Relaxed structures from a DFT study of As on Ga's site at the P core of the 90° Shockley partial in GaP (F-43m)

They can include metastable forms and reference structures, such as a clean host or a free molecule. Learned potentials proposed many of the starting structures, and made any amorphous part.

The defect in the dipole's cell (AsGa287P288, charge -1, net moment 1 μB), relaxed in r2SCAN:
576
Lattice="18.8726 -18.9398 0.0166 21.1277 18.9398 -0.0294 0 0 15.4207" pbc="T T T"
Ga 21.857 -15.381 0.04
P 15.074 -13.016 0.041
P 21.753 -13.019 0.024
Ga 17.306 -12.224 0.035
Ga 23.948 -12.198 0.007
P 10.564 -9.879 0.043
P 17.276 -9.858 0.022
Ga 12.802 -9.059 0.02
Ga 19.506 -9.072 0.013
P 19.539 -6.707 0.005
Ga 8.267 -5.882 0.031
Ga 15.098 -5.902 0.008
P 34.793 -3.604 0.002
P 8.18 -3.521 0.031
P 15.224 -3.54 -0.002
Ga 3.661 -2.758 0.042
P 34.084 2.701 0.03
P 7.343 2.772 -0.003
Ga 29.432 3.454 0.047
Ga 16.009 3.617 -0.009
Ga 36.301 3.559 0.03
P 29.439 5.849 0.024
P 22.685 5.925 -0.013
P 16.076 5.96 -0.007
Ga 18.279 6.737 -0.012
Ga 24.928 6.701 -0.007
Ga 31.691 6.658 0.03
P 18.292 9.091 -0.006
P 24.958 9.068 0
Ga 13.875 9.823 0.003
Ga 20.504 9.877 -0.004
Ga 27.195 9.86 0.013
P 13.84 12.165 0.031
P 20.461 12.237 0.005
P 27.167 12.23 0.007
Ga 16.026 12.987 -0.01
Ga 22.679 13.021 0.004
P 22.571 15.38 0.012
Ga 18.093 16.165 0.016
P 19.654 -16.178 0.052
Ga 30.564 -2.951 0.109
P 3.321 -0.403 0.111
P 36.662 -0.414 0.068
Ga 1.08 0.399 0.079
Ga 7.604 0.388 0.066
Ga 13.392 0.592 0.232
P 31.041 -0.675 0.473
Ga 11.171 0.586 1.3
P 32.933 -0.502 1.646
P 11.774 -3.432 1.799
P 27.624 -0.475 1.81
Ga 23.408 0.403 1.83
P 10.562 2.832 1.83
P 25.047 -12.985 1.92
P 20.611 -9.866 1.938
P 27.216 -9.867 1.905
Ga 22.824 -9.074 1.93
Ga 29.437 -9.145 1.911
P 29.418 -6.816 1.905
P 16.192 -6.7 1.948
P 22.845 -6.717 1.92
Ga 18.438 -5.914 1.934
Ga 25.061 -5.946 1.908
Ga 11.711 -5.818 1.887
P 25.141 -3.586 1.894
P 18.565 -3.548 1.931
Ga 27.353 -2.836 1.889
Ga 33.644 -2.769 1.879
Ga 14.123 -2.697 1.906
Ga 20.812 -2.747 1.908
P 21.141 -0.393 1.889
Ga 16.833 0.402 1.943
P 4.084 2.76 1.948
P 17.046 2.767 1.918
P 23.7 2.757 1.89
Ga 25.985 3.512 1.891
Ga 6.252 3.608 1.904
Ga 19.258 3.566 1.914
Ga 12.723 3.675 1.895
P 19.361 5.929 1.916
P 26.059 5.89 1.912
P 12.77 6.002 1.916
Ga 8.373 6.736 1.872
Ga 14.983 6.729 1.92
Ga 21.582 6.721 1.917
P 14.984 9.071 1.929
P 21.613 9.085 1.924
P 28.338 9.059 1.94
Ga 17.182 9.87 1.922
Ga 23.841 9.873 1.927
P 17.137 12.227 1.921
P 23.813 12.239 1.933
Ga 19.338 13.02 1.932
Ga 26.043 13.041 1.938
P 19.224 15.382 1.938
Ga 21.424 16.171 1.936
P 16.334 -16.168 1.979
Ga 18.554 -15.371 1.977
P 18.433 -13.014 1.96
Ga 13.915 -12.271 1.971
Ga 20.651 -12.227 1.95
P 13.91 -9.879 1.955
Ga 16.153 -9.074 1.952
Ga 9.444 -9.036 1.966
P 9.453 -6.638 1.953
Ga 31.611 -6.047 1.995
P 4.831 -3.533 1.973
Ga 7.064 -2.688 1.999
P 14.639 -0.382 1.976
Ga 4.471 0.405 2.013
Ga 37.756 0.414 1.97
P 30.491 2.612 2.019
Ga 32.851 3.344 1.962
P 32.808 5.783 1.96
Ga 28.316 6.666 1.953
P 21.113 18.533 1.961
P 31.539 -3.721 2.073
P 6.753 -0.331 2.12
Ga 29.808 0.316 2.201
P 11.322 -0.35 3.527
Ga 26.585 0.371 3.716
Ga 26.117 -9.115 3.838
P 26.11 -6.777 3.835
P 12.813 -6.637 3.846
Ga 28.331 -6.092 3.832
Ga 21.764 -5.918 3.846
P 28.315 -3.775 3.802
P 21.878 -3.557 3.835
P 34.8 -3.528 3.813
Ga 24.102 -2.77 3.82
Ga 10.759 -2.643 3.778
P 24.375 -0.412 3.799
As 34.501 0.312 3.761
Ga 20.079 0.408 3.847
P 27.076 2.704 3.843
P 13.749 2.768 3.811
P 20.35 2.767 3.836
Ga 15.955 3.553 3.84
Ga 22.594 3.559 3.824
Ga 9.489 3.657 3.776
P 16.048 5.916 3.847
P 22.698 5.926 3.837
P 9.476 5.996 3.793
Ga 18.257 6.712 3.843
Ga 24.942 6.71 3.838
Ga 11.68 6.751 3.841
P 11.671 9.085 3.839
P 18.28 9.073 3.846
P 24.979 9.086 3.849
Ga 16.032 13.033 3.836
P 19.661 -16.172 3.906
Ga 21.867 -15.379 3.894
P 15.079 -13.033 3.898
P 21.753 -13.021 3.878
Ga 17.312 -12.232 3.888
Ga 23.956 -12.231 3.862
P 10.563 -9.879 3.887
P 17.278 -9.867 3.876
P 23.909 -9.879 3.855
Ga 19.508 -9.077 3.866
Ga 12.794 -9.032 3.871
P 19.541 -6.714 3.857
Ga 15.079 -5.874 3.873
Ga 8.341 -5.777 3.887
P 15.177 -3.503 3.876
P 8.363 -3.364 3.892
Ga 3.638 -2.766 3.89
Ga 17.467 -2.736 3.857
P 3.316 -0.405 3.893
P 17.826 -0.387 3.904
Ga 1.09 0.407 3.891
Ga 13.532 0.389 3.886
P 34.118 2.696 3.928
P 7.293 2.886 3.852
Ga 29.409 3.454 3.934
Ga 36.358 3.545 3.89
P 29.43 5.847 3.901
Ga 31.686 6.659 3.869
Ga 13.889 9.827 3.862
Ga 20.493 9.866 3.851
Ga 27.221 9.896 3.861
P 13.865 12.165 3.885
P 20.453 12.227 3.857
P 27.223 12.285 3.859
Ga 22.669 13.014 3.858
P 22.554 15.373 3.863
Ga 18.121 16.179 3.874
Ga 30.44 -2.927 4.008
P 36.814 -0.366 3.993
Ga 7.742 0.58 4.117
P 29.883 -0.614 4.472
Ga 9.96 0.578 5.175
P 27.833 -0.615 5.447
P 25.125 -3.607 5.75
Ga 27.339 -2.918 5.713
P 33.493 -0.39 5.748
Ga 23.367 0.416 5.741
P 10.532 2.825 5.686
Ga 25.953 3.546 5.748
Ga 12.732 3.582 5.746
Ga 8.38 6.734 5.736
Ga 18.564 -15.365 5.842
P 18.436 -13.008 5.821
P 25.048 -12.982 5.802
Ga 13.956 -12.218 5.822
Ga 20.654 -12.225 5.808
P 20.61 -9.865 5.796
P 27.225 -9.861 5.765
P 13.928 -9.844 5.797
Ga 16.169 -9.061 5.8
Ga 22.823 -9.076 5.78
Ga 29.441 -9.111 5.783
Ga 9.444 -9.04 5.813
P 29.432 -6.775 5.78
P 16.204 -6.696 5.788
P 22.841 -6.72 5.774
P 9.451 -6.642 5.812
Ga 25.058 -5.962 5.763
Ga 31.638 -6.015 5.824
Ga 18.447 -5.913 5.784
Ga 11.707 -5.82 5.792
P 4.806 -3.558 5.808
P 18.573 -3.552 5.774
P 11.761 -3.429 5.787
Ga 20.817 -2.751 5.766
Ga 33.738 -2.788 5.766
Ga 7.025 -2.702 5.801
Ga 14.081 -2.675 5.825
P 21.14 -0.398 5.769
Ga 16.682 0.409 5.825
P 4.076 2.766 5.811
P 17.026 2.763 5.772
P 23.682 2.768 5.759
Ga 6.255 3.61 5.802
Ga 19.252 3.555 5.761
P 12.76 5.938 5.754
P 19.357 5.922 5.768
P 26.048 5.913 5.773
P 32.854 5.9 5.8
Ga 14.967 6.71 5.775
Ga 21.582 6.712 5.765
Ga 28.305 6.688 5.809
P 14.979 9.061 5.788
P 21.611 9.076 5.774
P 28.333 9.073 5.795
Ga 17.177 9.869 5.768
Ga 23.839 9.86 5.777
P 17.136 12.23 5.763
P 23.805 12.225 5.782
Ga 19.342 13.018 5.786
Ga 26.032 13.023 5.782
P 19.235 15.38 5.797
Ga 21.439 16.175 5.799
P 21.216 18.546 5.829
P 16.346 -16.158 5.868
P 31.603 -3.676 5.872
P 6.495 -0.385 5.873
P 14.388 -0.323 5.941
Ga 4.309 0.397 5.851
Ga 37.875 0.442 5.905
P 30.686 2.718 5.873
Ga 32.932 3.53 5.865
Ga 31.224 0.415 6.086
P 9.803 -0.375 7.381
Ga 26.847 0.377 7.518
Ga 10.404 -2.669 7.628
P 24.533 -0.407 7.594
P 27.118 2.726 7.645
Ga 9.503 3.629 7.629
P 21.759 -13.014 7.736
Ga 17.315 -12.216 7.75
Ga 23.953 -12.192 7.718
P 10.563 -9.866 7.745
P 17.28 -9.851 7.734
P 23.92 -9.845 7.71
Ga 12.803 -9.053 7.728
Ga 19.51 -9.067 7.724
Ga 26.135 -9.081 7.692
P 12.841 -6.675 7.7
P 19.542 -6.704 7.716
P 26.144 -6.733 7.692
Ga 28.358 -5.983 7.701
Ga 8.267 -5.88 7.74
Ga 15.098 -5.9 7.718
Ga 21.769 -5.913 7.704
P 28.4 -3.635 7.674
P 34.815 -3.592 7.706
P 8.179 -3.52 7.741
P 15.224 -3.539 7.708
P 21.889 -3.548 7.694
Ga 17.491 -2.752 7.705
Ga 24.12 -2.755 7.673
P 17.83 -0.402 7.703
Ga 20.059 0.411 7.681
Ga 34.528 0.376 7.739
P 7.343 2.774 7.708
P 20.337 2.767 7.693
P 13.82 2.89 7.699
Ga 16.009 3.617 7.7
Ga 22.58 3.565 7.685
P 22.685 5.926 7.698
P 29.437 5.858 7.734
P 9.47 5.97 7.658
P 16.077 5.96 7.702
Ga 11.68 6.718 7.679
Ga 18.279 6.741 7.694
Ga 24.928 6.702 7.703
Ga 31.686 6.676 7.732
P 11.673 9.056 7.682
P 18.291 9.097 7.697
P 24.958 9.07 7.71
Ga 13.877 9.835 7.715
Ga 20.505 9.876 7.703
Ga 27.195 9.86 7.723
P 13.846 12.182 7.745
P 20.464 12.235 7.711
P 27.167 12.23 7.717
Ga 16.035 12.995 7.696
Ga 22.682 13.019 7.714
P 22.576 15.378 7.723
Ga 18.119 16.167 7.727
P 19.666 -16.174 7.772
Ga 21.866 -15.376 7.755
P 15.083 -13.003 7.758
Ga 30.598 -2.876 7.827
Ga 3.666 -2.759 7.754
P 3.35 -0.402 7.827
P 36.756 -0.405 7.765
Ga 1.123 0.406 7.808
Ga 7.602 0.389 7.777
P 34.1 2.726 7.767
Ga 29.429 3.466 7.767
Ga 36.322 3.577 7.76
Ga 13.391 0.592 7.942
P 31.118 -0.627 8.192
Ga 11.17 0.586 9.01
P 11.773 -3.43 9.509
P 27.656 -0.468 9.517
P 33.35 -0.498 9.545
Ga 23.408 0.405 9.539
P 10.562 2.831 9.54
P 25.05 -12.982 9.631
P 20.614 -9.864 9.649
P 27.222 -9.861 9.616
Ga 22.827 -9.071 9.64
Ga 29.444 -9.135 9.622
P 29.433 -6.804 9.616
P 22.85 -6.713 9.63
Ga 18.439 -5.911 9.644
Ga 25.066 -5.942 9.617
Ga 11.711 -5.817 9.597
P 25.152 -3.581 9.603
P 18.565 -3.546 9.642
Ga 27.367 -2.83 9.594
Ga 33.742 -2.805 9.648
Ga 14.123 -2.696 9.616
Ga 20.811 -2.745 9.618
P 21.14 -0.391 9.599
P 17.045 2.767 9.627
P 23.7 2.76 9.6
Ga 25.985 3.514 9.602
Ga 6.254 3.61 9.617
Ga 19.258 3.568 9.623
Ga 12.723 3.674 9.605
P 19.36 5.932 9.624
P 26.059 5.892 9.622
P 12.77 6.001 9.625
Ga 8.377 6.741 9.583
Ga 14.983 6.728 9.629
Ga 21.582 6.722 9.627
P 14.985 9.071 9.637
P 21.612 9.086 9.634
Ga 17.184 9.868 9.629
Ga 23.841 9.873 9.638
P 17.141 12.221 9.629
P 23.812 12.239 9.646
Ga 19.342 13.013 9.641
P 19.234 15.369 9.65
Ga 21.428 16.17 9.648
P 16.337 -16.169 9.705
Ga 18.551 -15.37 9.694
P 18.437 -13.01 9.674
Ga 13.916 -12.253 9.684
Ga 20.653 -12.224 9.661
P 13.911 -9.865 9.664
Ga 16.155 -9.067 9.663
Ga 9.443 -9.033 9.676
P 16.193 -6.694 9.658
P 9.452 -6.636 9.663
Ga 31.622 -6.013 9.709
P 4.83 -3.534 9.687
Ga 7.064 -2.689 9.711
P 14.638 -0.381 9.686
Ga 4.477 0.406 9.737
Ga 16.832 0.402 9.653
Ga 37.783 0.408 9.705
P 30.5 2.634 9.732
P 4.087 2.761 9.664
Ga 32.854 3.415 9.688
P 32.8 5.828 9.657
Ga 28.317 6.669 9.667
P 28.338 9.062 9.651
Ga 26.043 13.041 9.65
P 21.137 18.533 9.669
P 31.582 -3.678 9.783
P 6.758 -0.332 9.836
Ga 29.844 0.329 9.9
P 11.32 -0.35 11.238
Ga 26.59 0.374 11.413
Ga 26.116 -9.117 11.547
P 26.11 -6.778 11.544
Ga 28.331 -6.095 11.539
P 28.323 -3.779 11.506
P 21.879 -3.555 11.543
Ga 24.102 -2.769 11.524
Ga 10.759 -2.644 11.49
P 24.379 -0.411 11.504
Ga 34.429 0.373 11.476
P 13.749 2.768 11.52
P 20.349 2.769 11.545
Ga 15.955 3.553 11.55
Ga 22.593 3.56 11.534
Ga 9.489 3.655 11.486
P 22.698 5.928 11.548
P 9.474 5.993 11.504
Ga 24.942 6.711 11.55
P 11.668 9.079 11.549
P 19.657 -16.177 11.62
Ga 21.862 -15.381 11.608
P 15.08 -13.019 11.605
P 21.751 -13.024 11.589
Ga 17.309 -12.226 11.598
Ga 23.954 -12.232 11.572
P 10.561 -9.871 11.599
P 17.28 -9.861 11.585
P 23.908 -9.88 11.565
Ga 19.509 -9.075 11.576
Ga 12.794 -9.027 11.583
P 19.542 -6.712 11.567
P 12.813 -6.634 11.557
Ga 15.079 -5.872 11.584
Ga 21.765 -5.917 11.555
Ga 8.341 -5.779 11.6
P 34.828 -3.598 11.574
P 15.177 -3.501 11.586
P 8.363 -3.365 11.605
Ga 3.635 -2.766 11.604
Ga 17.467 -2.735 11.568
P 3.307 -0.406 11.613
P 17.825 -0.386 11.614
P 36.701 -0.407 11.608
Ga 1.074 0.399 11.618
Ga 13.531 0.389 11.596
Ga 20.077 0.41 11.557
P 27.077 2.705 11.552
P 34.079 2.729 11.596
P 7.294 2.884 11.564
Ga 36.307 3.556 11.59
P 29.431 5.847 11.615
P 16.048 5.915 11.555
Ga 11.678 6.747 11.55
Ga 18.257 6.711 11.553
Ga 31.682 6.671 11.584
P 18.279 9.071 11.556
P 24.979 9.087 11.56
Ga 13.885 9.818 11.569
Ga 20.492 9.865 11.562
Ga 27.222 9.896 11.574
P 13.863 12.152 11.591
P 20.451 12.225 11.57
P 27.222 12.285 11.572
Ga 16.041 12.992 11.563
Ga 22.667 13.014 11.571
P 22.551 15.373 11.579
Ga 18.123 16.175 11.578
Ga 30.447 -2.93 11.716
Ga 29.412 3.45 11.652
Ga 7.742 0.579 11.832
P 29.875 -0.622 12.18
Ga 9.96 0.576 12.888
P 27.825 -0.619 13.149
Ga 27.331 -2.922 13.409
P 33.441 -0.444 13.416
Ga 23.367 0.416 13.445
P 10.533 2.823 13.397
Ga 8.377 6.729 13.446
Ga 18.534 -15.382 13.545
P 18.426 -13.019 13.528
P 25.045 -12.985 13.512
Ga 13.948 -12.218 13.528
Ga 20.644 -12.233 13.517
P 20.605 -9.871 13.506
P 27.219 -9.868 13.476
P 13.926 -9.844 13.508
Ga 16.167 -9.061 13.51
Ga 22.819 -9.081 13.49
Ga 29.434 -9.122 13.493
Ga 9.445 -9.044 13.53
P 29.422 -6.789 13.489
P 16.204 -6.696 13.498
P 22.837 -6.724 13.483
P 9.453 -6.645 13.526
Ga 25.054 -5.966 13.47
Ga 31.629 -6.043 13.529
Ga 18.447 -5.913 13.494
Ga 11.707 -5.821 13.504
P 4.805 -3.558 13.52
P 18.573 -3.552 13.484
P 25.119 -3.611 13.455
P 11.761 -3.429 13.499
Ga 20.817 -2.751 13.474
Ga 33.716 -2.804 13.486
Ga 7.024 -2.702 13.513
Ga 14.082 -2.675 13.536
P 21.14 -0.398 13.477
Ga 16.681 0.409 13.536
P 4.075 2.763 13.521
P 17.026 2.764 13.483
P 23.682 2.768 13.468
Ga 25.953 3.544 13.457
Ga 32.93 3.533 13.533
Ga 6.253 3.607 13.512
Ga 12.733 3.58 13.456
Ga 19.252 3.555 13.472
P 12.758 5.935 13.464
P 19.356 5.922 13.479
P 26.049 5.912 13.484
P 32.846 5.903 13.513
Ga 14.966 6.705 13.485
Ga 21.581 6.712 13.477
Ga 28.307 6.686 13.521
P 14.977 9.054 13.496
P 21.61 9.076 13.487
P 28.334 9.072 13.508
Ga 17.179 9.854 13.485
Ga 23.838 9.86 13.489
P 17.14 12.208 13.49
P 23.803 12.225 13.494
Ga 19.337 13.017 13.499
Ga 26.031 13.023 13.494
P 19.226 15.377 13.512
Ga 21.424 16.177 13.511
P 21.138 18.541 13.532
P 16.313 -16.176 13.556
P 31.59 -3.713 13.578
P 6.491 -0.387 13.587
Ga 4.303 0.394 13.566
Ga 37.749 0.4 13.552
P 30.688 2.693 13.583
P 14.388 -0.323 13.652
Ga 31.248 0.377 13.77
P 9.804 -0.376 15.093
Ga 26.835 0.375 15.225
Ga 10.405 -2.67 15.339
P 24.526 -0.41 15.301
Ga 9.503 3.626 15.339
P 23.913 -9.85 15.42
Ga 26.128 -9.09 15.402
P 12.84 -6.679 15.412
P 26.132 -6.742 15.402
Ga 28.344 -5.999 15.409
Ga 21.767 -5.916 15.413
P 28.364 -3.651 15.38
P 21.887 -3.55 15.403
Ga 17.492 -2.753 15.415
Ga 24.118 -2.759 15.381
P 17.831 -0.403 15.413
Ga 34.4 0.328 15.405
Ga 20.06 0.41 15.39
P 27.116 2.722 15.354
P 20.337 2.766 15.403
P 13.82 2.89 15.41
Ga 22.58 3.564 15.395
P 9.468 5.967 15.368
Ga 11.678 6.713 15.389
P 11.669 9.05 15.393
